{"compound": "gaseous B(allyl)Cl2⁻", "system": "doublet, anion of: (allyl)dichloroborane", "method": "ωB97X-D3(BJ)", "largest Cl-B-allyl angle [degrees]": 136}